Ti2Ni2Sn in P42/mnm, (100) surface plane, 10.1 Å film by DFT-HSE06 => density of states within about 0.2 eV of the Fermi level 0.453 states/eV per atom
BaNiCu2 in R-3m by PET-OMat-S (machine-learned potential) => elastic constant C44 8.44 GPa, Poisson's ratio (Hill average) 0.337